Relaxed structures from a DFT study of SiH4 adsorbed on Ni/Si-terminated NiSi(111) precovered with 1.7 CH2CHCH2 per nm²

They can include metastable forms and reference structures, such as a clean host or a free molecule. Learned potentials proposed many of the starting structures, and made any amorphous part.

A slab (C6H14Ni42Si49), relaxed in rev-vdW-DF2 with the first 51 atoms held:
111
Lattice="12.2077 0 0 -3.6401 9.4845 0 0 0 25" pbc="T T F"
Si 10.925 0.632 6
Si 5.643 3.794 6
Si 0.36 6.955 6
Ni 10.224 2.833 6.214
Ni 4.942 5.995 6.214
Ni -0.341 9.156 6.214
Si 5.426 0.475 6.349
Si 0.144 3.637 6.349
Si 7.069 6.798 6.349
Si 1.746 1.488 6.425
Si 8.671 4.65 6.425
Si 3.389 7.811 6.425
Ni 3.874 2.291 6.56
Ni -1.409 5.453 6.56
Ni 5.516 8.614 6.56
Si 8.455 1.331 6.774
Si 3.172 4.492 6.774
Si -2.11 7.654 6.774
Ni 6.365 2.25 7.511
Ni 1.083 5.412 7.511
Ni 8.008 8.573 7.511
Ni -0.119 1.743 7.78
Ni 6.806 4.905 7.78
Ni 1.523 8.066 7.78
Si 9.998 2.662 8.517
Si 4.716 5.824 8.517
Si -0.567 8.985 8.517
Ni 2.372 1.702 8.731
Ni 9.297 4.863 8.731
Ni 4.015 8.025 8.731
Si 6.102 0.357 8.942
Si 4.499 2.505 8.866
Si 0.82 3.518 8.942
Si -0.783 5.667 8.866
Si 7.745 6.68 8.942
Si 6.142 8.828 8.866
Ni 8.229 1.16 9.077
Ni 2.947 4.321 9.077
Ni -2.336 7.483 9.077
Si 0.603 0.2 9.291
Si 7.528 3.361 9.291
Si 2.246 6.522 9.291
Ni 10.721 1.119 10.028
Ni 5.438 4.28 10.028
Ni 0.156 7.441 10.028
Ni 4.236 0.612 10.296
Ni -1.046 3.773 10.296
Ni 5.879 6.934 10.296
Si 2.147 1.531 11.033
Si 9.072 4.692 11.033
Si 3.789 7.854 11.033
Ni 8.363 6.91 11.229
Ni 6.73 0.585 11.255
Ni 1.418 3.727 11.271
Si 8.873 1.363 11.411
Si 5.176 2.386 11.432
Si 3.564 4.504 11.424
Si -0.096 5.558 11.434
Si -1.706 7.686 11.406
Si 6.832 8.704 11.466
Ni 0.401 0.011 11.579
Ni 7.322 3.178 11.599
Ni 2.061 6.342 11.585
Si 6.658 5.399 11.726
Si 1.355 8.566 11.707
Si -0.335 2.225 11.853
Ni 9.778 3.143 12.618
Ni 4.498 6.248 12.587
Ni -0.837 9.436 12.59
Ni 3.299 2.598 12.82
Ni -2.005 5.844 12.802
Ni 4.933 8.889 12.826
Si 6.518 0.223 13.638
Si 1.318 3.455 13.637
Ni 0.627 5.709 13.648
Si 8.186 6.654 13.639
Ni 5.741 2.436 13.653
Ni 7.418 8.876 13.692
Ni 1.112 8.223 13.836
Si 9.423 1.186 13.946
Ni 6.505 4.983 13.862
Si 0.974 0.388 13.986
Si 7.839 3.154 14
Si 4.344 4.264 14.048
Si 2.742 6.75 14.026
Si -1.067 4.322 14.107
Si -0.955 7.422 14.087
Ni -0.624 2.033 14.207
Si 5.818 7.237 14.248
Si 4.088 0.94 14.259
C 1.832 0.045 15.744
H -0.437 1.515 15.656
H -1.55 4.542 15.758
C 3.737 4.863 15.788
C 3.574 6.393 15.767
C -1.612 8.009 15.802
C 3.135 0.841 15.929
C 4.902 7.152 15.937
H 2.78 4.379 16.038
H -2.561 7.505 16.041
H 2.911 1.88 16.226
Si -1.093 3.01 16.211
H 4.712 8.196 16.239
H 1.098 0.363 16.508
H 4.489 4.546 16.534
H 2.855 6.719 16.54
H -0.867 7.726 16.568
H 3.761 0.396 16.723
H 5.531 6.685 16.715
H 9.87 2.649 16.949
H -0.01 3.45 17.139

A slab (C6H14Ni42Si49), relaxed in rev-vdW-DF2 with the first 51 atoms held:
111
Lattice="12.2077 0 0 -3.6401 9.4845 0 0 0 25" pbc="T T F"
Si 10.925 0.632 6
Si 5.643 3.794 6
Si 0.36 6.955 6
Ni 10.224 2.833 6.214
Ni 4.942 5.995 6.214
Ni -0.341 9.156 6.214
Si 5.426 0.475 6.349
Si 0.144 3.637 6.349
Si 7.069 6.798 6.349
Si 1.746 1.488 6.425
Si 8.671 4.65 6.425
Si 3.389 7.811 6.425
Ni 3.874 2.291 6.56
Ni -1.409 5.453 6.56
Ni 5.516 8.614 6.56
Si 8.455 1.331 6.774
Si 3.172 4.492 6.774
Si -2.11 7.654 6.774
Ni 6.365 2.25 7.511
Ni 1.083 5.412 7.511
Ni 8.008 8.573 7.511
Ni -0.119 1.743 7.78
Ni 6.806 4.905 7.78
Ni 1.523 8.066 7.78
Si 9.998 2.662 8.517
Si 4.716 5.824 8.517
Si -0.567 8.985 8.517
Ni 2.372 1.702 8.731
Ni 9.297 4.863 8.731
Ni 4.015 8.025 8.731
Si 6.102 0.357 8.942
Si 4.499 2.505 8.866
Si 0.82 3.518 8.942
Si -0.783 5.667 8.866
Si 7.745 6.68 8.942
Si 6.142 8.828 8.866
Ni 8.229 1.16 9.077
Ni 2.947 4.321 9.077
Ni -2.336 7.483 9.077
Si 0.603 0.2 9.291
Si 7.528 3.361 9.291
Si 2.246 6.522 9.291
Ni 10.721 1.119 10.028
Ni 5.438 4.28 10.028
Ni 0.156 7.441 10.028
Ni 4.236 0.612 10.296
Ni -1.046 3.773 10.296
Ni 5.879 6.934 10.296
Si 2.147 1.531 11.033
Si 9.072 4.692 11.033
Si 3.789 7.854 11.033
Ni 6.722 0.581 11.23
Ni 8.366 6.885 11.234
Ni 1.446 3.742 11.266
Si 8.851 1.339 11.424
Si 3.595 4.501 11.427
Si -0.107 5.546 11.426
Si -1.712 7.66 11.429
Si 5.199 2.374 11.497
Si 6.833 8.693 11.478
Ni 0.418 0.015 11.574
Ni 7.327 3.181 11.596
Ni 2.041 6.327 11.579
Si -0.292 2.235 11.713
Si 1.376 8.557 11.728
Si 6.598 5.395 11.773
Ni 4.484 6.302 12.548
Ni 9.723 3.094 12.597
Ni -0.784 9.406 12.582
Ni 3.297 2.582 12.838
Ni -1.981 5.75 12.819
Ni 4.952 8.946 12.853
Si 6.565 0.321 13.645
Ni 0.477 5.576 13.634
Si 8.219 6.555 13.627
Ni 5.79 2.55 13.732
Si 1.237 3.358 13.65
Ni 7.527 8.842 13.687
Ni -0.536 1.879 13.841
Ni 1.251 8.116 13.862
Si 1.081 0.386 14.035
Si 7.925 3.563 14.048
Si 4.217 4.356 14.026
Ni 6.339 5.122 13.95
Si 2.588 6.268 13.962
Si -0.917 7.41 14.028
Si 9.591 1.089 14.106
Si 4.189 0.904 14.238
Si 5.9 7.324 14.171
Si -1.185 4.092 14.256
C 1.948 0.035 15.762
C 8.971 1.694 15.833
C 8.792 3.219 15.783
C -1.52 7.992 15.772
C 3.273 0.797 15.926
C 10.108 3.998 15.946
H -2.473 7.498 16.018
H 8.022 1.197 16.086
H 3.086 1.84 16.234
H 9.902 5.038 16.252
H 1.236 0.352 16.545
H 8.066 3.553 16.547
H -0.768 7.673 16.518
H 9.723 1.399 16.587
H 3.906 0.328 16.7
H 10.745 3.543 16.725
H 7.62 6.394 17.314
H 7.649 8.829 17.275
H 5.528 7.645 17.428
Si 6.963 7.628 17.834
H 7.063 7.653 19.323

A slab (C6H14Ni42Si49), relaxed in rev-vdW-DF2 with the first 51 atoms held:
111
Lattice="12.2077 0 0 -3.6401 9.4845 0 0 0 25" pbc="T T F"
Si 10.925 0.632 6
Si 5.643 3.794 6
Si 0.36 6.955 6
Ni 10.224 2.833 6.214
Ni 4.942 5.995 6.214
Ni -0.341 9.156 6.214
Si 5.426 0.475 6.349
Si 0.144 3.637 6.349
Si 7.069 6.798 6.349
Si 1.746 1.488 6.425
Si 8.671 4.65 6.425
Si 3.389 7.811 6.425
Ni 3.874 2.291 6.56
Ni -1.409 5.453 6.56
Ni 5.516 8.614 6.56
Si 8.455 1.331 6.774
Si 3.172 4.492 6.774
Si -2.11 7.654 6.774
Ni 6.365 2.25 7.511
Ni 1.083 5.412 7.511
Ni 8.008 8.573 7.511
Ni -0.119 1.743 7.78
Ni 6.806 4.905 7.78
Ni 1.523 8.066 7.78
Si 9.998 2.662 8.517
Si 4.716 5.824 8.517
Si -0.567 8.985 8.517
Ni 2.372 1.702 8.731
Ni 9.297 4.863 8.731
Ni 4.015 8.025 8.731
Si 6.102 0.357 8.942
Si 4.499 2.505 8.866
Si 0.82 3.518 8.942
Si -0.783 5.667 8.866
Si 7.745 6.68 8.942
Si 6.142 8.828 8.866
Ni 8.229 1.16 9.077
Ni 2.947 4.321 9.077
Ni -2.336 7.483 9.077
Si 0.603 0.2 9.291
Si 7.528 3.361 9.291
Si 2.246 6.522 9.291
Ni 10.721 1.119 10.028
Ni 5.438 4.28 10.028
Ni 0.156 7.441 10.028
Ni 4.236 0.612 10.296
Ni -1.046 3.773 10.296
Ni 5.879 6.934 10.296
Si 2.147 1.531 11.033
Si 9.072 4.692 11.033
Si 3.789 7.854 11.033
Ni 6.714 0.591 11.23
Ni 8.374 6.884 11.197
Ni 1.445 3.746 11.262
Si 8.849 1.36 11.402
Si 3.588 4.527 11.414
Si -0.114 5.548 11.436
Si -1.71 7.674 11.416
Si 5.183 2.384 11.467
Si 6.835 8.696 11.471
Ni 0.412 0.016 11.589
Ni 7.317 3.187 11.584
Ni 2.033 6.336 11.587
Si -0.296 2.24 11.716
Si 1.372 8.561 11.731
Si 6.599 5.407 11.845
Ni 9.703 3.107 12.601
Ni 4.503 6.321 12.594
Ni -0.792 9.418 12.59
Ni 3.292 2.59 12.835
Ni -1.992 5.776 12.816
Ni 4.922 8.989 12.809
Si 8.247 6.699 13.548
Si 6.545 0.325 13.639
Si 1.222 3.387 13.645
Ni 5.762 2.538 13.699
Ni 0.453 5.598 13.659
Ni 7.524 8.906 13.695
Ni -0.552 1.917 13.848
Ni 1.225 8.132 13.864
Si 1.083 0.441 14.035
Si 7.859 3.469 14.01
Si 4.196 4.367 13.969
Si 2.566 6.29 13.972
Si 9.581 1.101 14.108
Si -0.944 7.433 14.052
Si 4.166 0.907 14.25
Ni 6.342 5.219 14.163
Si 5.859 7.474 14.158
Si -1.23 4.12 14.266
H 7.164 5.255 15.43
C 1.922 0.076 15.771
C 8.949 1.678 15.832
C 8.727 3.195 15.765
C -1.567 8.03 15.785
C 3.257 0.822 15.94
C 10.018 4.016 15.934
H -2.53 7.552 16.024
H 8.014 1.156 16.089
H 3.08 1.867 16.249
H 9.776 5.055 16.22
Si 5.681 5.692 16.396
H 4.269 6.228 16.409
H 1.208 0.404 16.547
H 7.99 3.507 16.528
H -0.827 7.703 16.539
H 9.712 1.408 16.583
H 3.884 0.346 16.714
H 10.648 3.594 16.737
H 5.644 4.422 17.195
H 6.521 6.659 17.179

A slab (C6H14Ni42Si49), relaxed in rev-vdW-DF2 with the first 51 atoms held:
111
Lattice="12.2077 0 0 -3.6401 9.4845 0 0 0 25" pbc="T T F"
Si 10.925 0.632 6
Si 5.643 3.794 6
Si 0.36 6.955 6
Ni 10.224 2.833 6.214
Ni 4.942 5.995 6.214
Ni -0.341 9.156 6.214
Si 5.426 0.475 6.349
Si 0.144 3.637 6.349
Si 7.069 6.798 6.349
Si 1.746 1.488 6.425
Si 8.671 4.65 6.425
Si 3.389 7.811 6.425
Ni 3.874 2.291 6.56
Ni -1.409 5.453 6.56
Ni 5.516 8.614 6.56
Si 8.455 1.331 6.774
Si 3.172 4.492 6.774
Si -2.11 7.654 6.774
Ni 6.365 2.25 7.511
Ni 1.083 5.412 7.511
Ni 8.008 8.573 7.511
Ni -0.119 1.743 7.78
Ni 6.806 4.905 7.78
Ni 1.523 8.066 7.78
Si 9.998 2.662 8.517
Si 4.716 5.824 8.517
Si -0.567 8.985 8.517
Ni 2.372 1.702 8.731
Ni 9.297 4.863 8.731
Ni 4.015 8.025 8.731
Si 6.102 0.357 8.942
Si 4.499 2.505 8.866
Si 0.82 3.518 8.942
Si -0.783 5.667 8.866
Si 7.745 6.68 8.942
Si 6.142 8.828 8.866
Ni 8.229 1.16 9.077
Ni 2.947 4.321 9.077
Ni -2.336 7.483 9.077
Si 0.603 0.2 9.291
Si 7.528 3.361 9.291
Si 2.246 6.522 9.291
Ni 10.721 1.119 10.028
Ni 5.438 4.28 10.028
Ni 0.156 7.441 10.028
Ni 4.236 0.612 10.296
Ni -1.046 3.773 10.296
Ni 5.879 6.934 10.296
Si 2.147 1.531 11.033
Si 9.072 4.692 11.033
Si 3.789 7.854 11.033
Ni 6.722 0.563 11.237
Ni 1.439 3.743 11.229
Ni 8.373 6.904 11.268
Si 8.853 1.337 11.429
Si 3.568 4.499 11.425
Si -1.685 7.665 11.431
Si 6.816 8.707 11.424
Si 5.191 2.372 11.476
Si -0.084 5.536 11.496
Ni 0.397 0.002 11.575
Ni 7.344 3.176 11.574
Ni 2.045 6.342 11.596
Si -0.266 2.234 11.727
Si 6.634 5.397 11.712
Si 1.314 8.556 11.774
Ni 9.781 3.083 12.583
Ni 4.442 6.255 12.595
Ni -0.8 9.468 12.56
Ni -1.985 5.744 12.838
Ni 4.945 8.912 12.819
Ni 3.31 2.622 12.852
Si 6.579 0.229 13.631
Si 1.28 3.476 13.639
Ni 7.399 8.737 13.633
Ni 5.888 2.519 13.685
Ni 0.509 5.709 13.73
Si 8.164 6.52 13.651
Ni 6.391 5.04 13.839
Ni -0.397 1.792 13.861
Si -2.701 9.429 13.947
Si 9.645 1.086 14.034
Si 8.007 3.547 14.034
Si 2.644 6.725 14.044
Si -1.064 7.514 14.031
Ni 1.057 8.284 13.953
Si 4.31 4.25 14.103
Si 4.267 1.004 14.173
Si -1.095 4.066 14.238
Si 5.741 7.251 14.255
C 9.043 1.672 15.779
C 8.871 3.2 15.763
C 3.683 4.855 15.828
C 3.51 6.381 15.78
C 10.195 3.963 15.926
C 4.827 7.157 15.945
H 8.09 1.179 16.028
H 2.727 4.367 16.071
H 10.006 5.007 16.229
H 2.662 1.141 16.253
H 4.623 8.197 16.252
H 9.797 1.355 16.524
H 8.157 3.519 16.544
H 2.783 6.714 16.543
H 4.427 4.553 16.588
H 10.828 3.498 16.703
H 5.463 6.7 16.723
H 1.022 2.773 17.035
Si 1.655 1.452 17.321
H 0.605 0.395 17.371
H 2.36 1.52 18.635

A slab (C6H14Ni42Si49), relaxed in rev-vdW-DF2 with the first 51 atoms held:
111
Lattice="12.2077 0 0 -3.6401 9.4845 0 0 0 25" pbc="T T F"
Si 10.925 0.632 6
Si 5.643 3.794 6
Si 0.36 6.955 6
Ni 10.224 2.833 6.214
Ni 4.942 5.995 6.214
Ni -0.341 9.156 6.214
Si 5.426 0.475 6.349
Si 0.144 3.637 6.349
Si 7.069 6.798 6.349
Si 1.746 1.488 6.425
Si 8.671 4.65 6.425
Si 3.389 7.811 6.425
Ni 3.874 2.291 6.56
Ni -1.409 5.453 6.56
Ni 5.516 8.614 6.56
Si 8.455 1.331 6.774
Si 3.172 4.492 6.774
Si -2.11 7.654 6.774
Ni 6.365 2.25 7.511
Ni 1.083 5.412 7.511
Ni 8.008 8.573 7.511
Ni -0.119 1.743 7.78
Ni 6.806 4.905 7.78
Ni 1.523 8.066 7.78
Si 9.998 2.662 8.517
Si 4.716 5.824 8.517
Si -0.567 8.985 8.517
Ni 2.372 1.702 8.731
Ni 9.297 4.863 8.731
Ni 4.015 8.025 8.731
Si 6.102 0.357 8.942
Si 4.499 2.505 8.866
Si 0.82 3.518 8.942
Si -0.783 5.667 8.866
Si 7.745 6.68 8.942
Si 6.142 8.828 8.866
Ni 8.229 1.16 9.077
Ni 2.947 4.321 9.077
Ni -2.336 7.483 9.077
Si 0.603 0.2 9.291
Si 7.528 3.361 9.291
Si 2.246 6.522 9.291
Ni 10.721 1.119 10.028
Ni 5.438 4.28 10.028
Ni 0.156 7.441 10.028
Ni 4.236 0.612 10.296
Ni -1.046 3.773 10.296
Ni 5.879 6.934 10.296
Si 2.147 1.531 11.033
Si 9.072 4.692 11.033
Si 3.789 7.854 11.033
Ni 1.449 3.722 11.197
Ni 8.357 6.914 11.23
Ni 6.727 0.585 11.262
Si 8.871 1.365 11.415
Si 5.169 2.387 11.437
Si 3.573 4.513 11.416
Si -1.716 7.683 11.402
Si -0.09 5.534 11.472
Si 6.826 8.707 11.467
Ni 0.392 0.025 11.584
Ni 7.316 3.174 11.588
Ni 2.055 6.339 11.589
Si 6.655 5.399 11.731
Si 1.346 8.563 11.716
Si -0.327 2.245 11.845
Ni 9.786 3.159 12.595
Ni 4.491 6.256 12.59
Ni -0.862 9.429 12.601
Ni 3.291 2.614 12.817
Ni -2.003 5.826 12.809
Ni 4.934 8.912 12.836
Si 1.322 3.537 13.547
Si 6.505 0.225 13.646
Si 8.188 6.647 13.638
Ni 5.736 2.436 13.66
Ni 0.6 5.744 13.695
Ni 7.405 8.861 13.699
Ni 1.09 8.24 13.848
Ni 6.507 4.971 13.864
Si 0.934 0.306 14.01
Si 9.48 1.205 13.969
Si 7.849 3.13 13.973
Si 2.727 6.766 14.036
Si 4.338 4.271 14.052
Si -0.983 7.423 14.107
Ni -0.582 2.057 14.161
Si -1.066 4.313 14.16
Si 5.809 7.23 14.25
Si 4.052 0.958 14.266
H 0.245 2.098 15.425
C 1.801 0.031 15.765
C 3.715 4.869 15.785
C 3.566 6.399 15.771
C -1.617 7.999 15.831
C 3.093 0.852 15.935
C 4.901 7.145 15.941
H 2.751 4.392 16.024
H -2.552 7.477 16.087
H 2.851 1.891 16.221
H 4.725 8.189 16.251
Si 10.977 2.529 16.399
H 9.562 3.054 16.418
H 1.064 0.343 16.528
H 4.454 4.541 16.54
H 2.852 6.728 16.548
H -0.855 7.728 16.583
H 3.723 0.429 16.737
H 5.529 6.667 16.713
H 10.955 1.257 17.196
H -0.391 3.501 17.177

A slab (C6H14Ni42Si49), relaxed in rev-vdW-DF2 with the first 51 atoms held:
111
Lattice="12.2077 0 0 -3.6401 9.4845 0 0 0 25" pbc="T T F"
Si 10.925 0.632 6
Si 5.643 3.794 6
Si 0.36 6.955 6
Ni 10.224 2.833 6.214
Ni 4.942 5.995 6.214
Ni -0.341 9.156 6.214
Si 5.426 0.475 6.349
Si 0.144 3.637 6.349
Si 7.069 6.798 6.349
Si 1.746 1.488 6.425
Si 8.671 4.65 6.425
Si 3.389 7.811 6.425
Ni 3.874 2.291 6.56
Ni -1.409 5.453 6.56
Ni 5.516 8.614 6.56
Si 8.455 1.331 6.774
Si 3.172 4.492 6.774
Si -2.11 7.654 6.774
Ni 6.365 2.25 7.511
Ni 1.083 5.412 7.511
Ni 8.008 8.573 7.511
Ni -0.119 1.743 7.78
Ni 6.806 4.905 7.78
Ni 1.523 8.066 7.78
Si 9.998 2.662 8.517
Si 4.716 5.824 8.517
Si -0.567 8.985 8.517
Ni 2.372 1.702 8.731
Ni 9.297 4.863 8.731
Ni 4.015 8.025 8.731
Si 6.102 0.357 8.942
Si 4.499 2.505 8.866
Si 0.82 3.518 8.942
Si -0.783 5.667 8.866
Si 7.745 6.68 8.942
Si 6.142 8.828 8.866
Ni 8.229 1.16 9.077
Ni 2.947 4.321 9.077
Ni -2.336 7.483 9.077
Si 0.603 0.2 9.291
Si 7.528 3.361 9.291
Si 2.246 6.522 9.291
Ni 10.721 1.119 10.028
Ni 5.438 4.28 10.028
Ni 0.156 7.441 10.028
Ni 4.236 0.612 10.296
Ni -1.046 3.773 10.296
Ni 5.879 6.934 10.296
Si 2.147 1.531 11.033
Si 9.072 4.692 11.033
Si 3.789 7.854 11.033
Ni 1.442 3.722 11.233
Ni 8.365 6.904 11.23
Ni 6.73 0.58 11.262
Si 8.878 1.342 11.426
Si 5.175 2.384 11.427
Si 3.571 4.499 11.43
Si -1.714 7.66 11.426
Si -0.091 5.53 11.48
Si 6.841 8.697 11.496
Ni 0.403 0.02 11.595
Ni 7.323 3.165 11.577
Ni 2.061 6.338 11.573
Si 6.659 5.396 11.728
Si 1.351 8.557 11.711
Si -0.329 2.234 11.777
Ni 9.77 3.143 12.551
Ni 4.497 6.246 12.583
Ni -0.843 9.418 12.595
Ni 3.3 2.591 12.82
Ni 4.939 8.906 12.839
Ni -1.972 5.78 12.855
Si 6.52 0.201 13.645
Ni 5.759 2.419 13.637
Si 1.29 3.397 13.626
Si 8.206 6.639 13.642
Ni 0.604 5.684 13.687
Ni 7.434 8.873 13.73
Ni 1.106 8.205 13.839
Ni 6.527 4.956 13.861
Si 1 0.405 14.047
Si 9.5 1.196 14.02
Ni -0.586 1.965 13.957
Si 7.871 3.115 13.951
Si 4.359 4.25 14.034
Si 2.726 6.716 14.036
Si -0.973 7.411 14.101
Si -1.023 4.169 14.201
Si 5.832 7.227 14.236
Si 4.098 0.931 14.255
C 1.868 0.054 15.78
C 3.751 4.837 15.777
C 3.592 6.366 15.764
C -1.597 8.014 15.827
C 3.187 0.828 15.946
C 4.926 7.114 15.927
H 2.793 4.351 16.021
H -2.549 7.518 16.073
H 4.749 8.155 16.245
H 2.987 1.865 16.264
H 1.143 0.387 16.545
H 4.498 4.513 16.524
H 2.884 6.692 16.548
H -0.849 7.712 16.583
H 6.69 0.327 16.741
H 3.824 0.361 16.719
H 5.559 6.633 16.693
H 8.21 2.168 17.243
H 5.795 2.514 17.319
Si 6.899 1.546 17.578
H 6.885 1.153 19.018

A slab (C6H14Ni42Si49), relaxed in rev-vdW-DF2 with the first 51 atoms held:
111
Lattice="12.2077 0 0 -3.6401 9.4845 0 0 0 27.5" pbc="T T F"
Si 10.925 0.632 6
Si 5.643 3.794 6
Si 0.36 6.955 6
Ni 10.224 2.833 6.214
Ni 4.942 5.995 6.214
Ni -0.341 9.156 6.214
Si 5.426 0.475 6.349
Si 0.144 3.637 6.349
Si 7.069 6.798 6.349
Si 1.746 1.488 6.425
Si 8.671 4.65 6.425
Si 3.389 7.811 6.425
Ni 3.874 2.291 6.56
Ni -1.409 5.453 6.56
Ni 5.516 8.614 6.56
Si 8.455 1.331 6.774
Si 3.172 4.492 6.774
Si -2.11 7.654 6.774
Ni 6.365 2.25 7.511
Ni 1.083 5.412 7.511
Ni 8.008 8.573 7.511
Ni -0.119 1.743 7.78
Ni 6.806 4.905 7.78
Ni 1.523 8.066 7.78
Si 9.998 2.662 8.517
Si 4.716 5.824 8.517
Si -0.567 8.985 8.517
Ni 2.372 1.702 8.731
Ni 9.297 4.863 8.731
Ni 4.015 8.025 8.731
Si 6.102 0.357 8.942
Si 4.499 2.505 8.866
Si 0.82 3.518 8.942
Si -0.783 5.667 8.866
Si 7.745 6.68 8.942
Si 6.142 8.828 8.866
Ni 8.229 1.16 9.077
Ni 2.947 4.321 9.077
Ni -2.336 7.483 9.077
Si 0.603 0.2 9.291
Si 7.528 3.361 9.291
Si 2.246 6.522 9.291
Ni 10.721 1.119 10.028
Ni 5.438 4.28 10.028
Ni 0.156 7.441 10.028
Ni 4.236 0.612 10.296
Ni -1.046 3.773 10.296
Ni 5.879 6.934 10.296
Si 2.147 1.531 11.033
Si 9.072 4.692 11.033
Si 3.789 7.854 11.033
Ni 6.723 0.583 11.222
Ni 8.364 6.888 11.235
Ni 1.448 3.747 11.268
Si 8.852 1.336 11.425
Si 3.598 4.505 11.428
Si -0.109 5.547 11.424
Si -1.711 7.66 11.428
Si 5.197 2.374 11.497
Si 6.83 8.691 11.48
Ni 0.42 0.01 11.574
Ni 7.332 3.174 11.593
Ni 2.041 6.327 11.577
Si -0.288 2.237 11.71
Si 1.38 8.562 11.728
Si 6.599 5.392 11.779
Ni 4.492 6.307 12.549
Ni 9.726 3.093 12.596
Ni -0.776 9.408 12.578
Ni 3.301 2.585 12.846
Ni -1.981 5.752 12.824
Ni 4.95 8.948 12.857
Si 6.571 0.333 13.64
Ni 0.477 5.574 13.636
Si 8.215 6.558 13.625
Ni 5.793 2.559 13.734
Si 1.238 3.357 13.651
Ni 7.536 8.849 13.689
Ni -0.534 1.883 13.837
Ni 1.265 8.116 13.86
Si 1.094 0.399 14.033
Si 7.924 3.565 14.046
Si 4.225 4.363 14.028
Ni 6.345 5.139 13.964
Si 2.589 6.258 13.965
Si -0.907 7.413 14.025
Si 9.593 1.089 14.1
Si 4.198 0.905 14.242
Si 5.903 7.344 14.196
Si -1.186 4.096 14.261
C 1.956 0.038 15.761
C 8.972 1.69 15.828
C 8.792 3.215 15.781
C -1.522 7.994 15.766
C 3.284 0.794 15.932
C 10.107 3.997 15.951
H -2.478 7.504 16.006
H 8.025 1.19 16.08
H 3.099 1.837 16.242
H 9.895 5.035 16.256
H 1.245 0.354 16.546
H 8.067 3.543 16.547
H -0.774 7.669 16.513
H 9.725 1.393 16.58
H 3.915 0.319 16.704
H 10.743 3.543 16.73
H 5.851 2.744 18.146
H 6.728 0.521 18.571
Si 6.393 1.833 19.194
H 7.622 2.431 19.783
H 5.374 1.63 20.259

A slab (C6H14Ni42Si49), relaxed in rev-vdW-DF2 with the first 51 atoms held:
111
Lattice="12.2077 0 0 -3.6401 9.4845 0 0 0 27.5" pbc="T T F"
Si 10.925 0.632 6
Si 5.643 3.794 6
Si 0.36 6.955 6
Ni 10.224 2.833 6.214
Ni 4.942 5.995 6.214
Ni -0.341 9.156 6.214
Si 5.426 0.475 6.349
Si 0.144 3.637 6.349
Si 7.069 6.798 6.349
Si 1.746 1.488 6.425
Si 8.671 4.65 6.425
Si 3.389 7.811 6.425
Ni 3.874 2.291 6.56
Ni -1.409 5.453 6.56
Ni 5.516 8.614 6.56
Si 8.455 1.331 6.774
Si 3.172 4.492 6.774
Si -2.11 7.654 6.774
Ni 6.365 2.25 7.511
Ni 1.083 5.412 7.511
Ni 8.008 8.573 7.511
Ni -0.119 1.743 7.78
Ni 6.806 4.905 7.78
Ni 1.523 8.066 7.78
Si 9.998 2.662 8.517
Si 4.716 5.824 8.517
Si -0.567 8.985 8.517
Ni 2.372 1.702 8.731
Ni 9.297 4.863 8.731
Ni 4.015 8.025 8.731
Si 6.102 0.357 8.942
Si 4.499 2.505 8.866
Si 0.82 3.518 8.942
Si -0.783 5.667 8.866
Si 7.745 6.68 8.942
Si 6.142 8.828 8.866
Ni 8.229 1.16 9.077
Ni 2.947 4.321 9.077
Ni -2.336 7.483 9.077
Si 0.603 0.2 9.291
Si 7.528 3.361 9.291
Si 2.246 6.522 9.291
Ni 10.721 1.119 10.028
Ni 5.438 4.28 10.028
Ni 0.156 7.441 10.028
Ni 4.236 0.612 10.296
Ni -1.046 3.773 10.296
Ni 5.879 6.934 10.296
Si 2.147 1.531 11.033
Si 9.072 4.692 11.033
Si 3.789 7.854 11.033
Ni 6.721 0.581 11.231
Ni 8.366 6.884 11.233
Ni 1.447 3.742 11.266
Si 8.851 1.337 11.426
Si 3.595 4.503 11.426
Si -0.108 5.546 11.426
Si -1.712 7.66 11.429
Si 5.199 2.375 11.496
Si 6.833 8.692 11.481
Ni 0.418 0.014 11.573
Ni 7.328 3.181 11.596
Ni 2.04 6.326 11.579
Si -0.291 2.235 11.712
Si 1.376 8.557 11.728
Si 6.596 5.396 11.777
Ni 9.723 3.094 12.595
Ni 4.485 6.304 12.552
Ni -0.785 9.406 12.583
Ni 3.298 2.583 12.838
Ni -1.982 5.752 12.819
Ni 4.952 8.944 12.857
Si 6.564 0.319 13.645
Ni 0.476 5.579 13.635
Si 8.217 6.558 13.627
Ni 5.789 2.55 13.731
Si 1.239 3.361 13.651
Ni 7.528 8.843 13.688
Ni -0.535 1.881 13.839
Ni 1.249 8.117 13.863
Si 1.082 0.389 14.034
Si 7.925 3.564 14.046
Si 4.218 4.357 14.023
Ni 6.34 5.127 13.957
Si 2.587 6.27 13.962
Si -0.921 7.411 14.03
Si 9.592 1.09 14.104
Si 4.189 0.903 14.239
Si 5.901 7.329 14.197
Si -1.184 4.091 14.254
C 1.945 0.039 15.762
C 8.972 1.695 15.831
C 8.793 3.22 15.781
C -1.525 7.996 15.774
C 3.272 0.799 15.927
C 10.108 3.999 15.942
H -2.48 7.505 16.019
H 8.021 1.199 16.08
H 3.085 1.842 16.234
H 9.901 5.04 16.241
H 1.233 0.358 16.545
H 8.067 3.553 16.545
H -0.776 7.675 16.521
H 9.721 1.397 16.587
H 3.904 0.331 16.702
H 10.746 3.55 16.724
H 8.593 6.008 18.35
H -1.227 6.233 18.73
Si 9.666 5.981 19.385
H 9.688 4.644 20.041
H 9.403 7.039 20.401
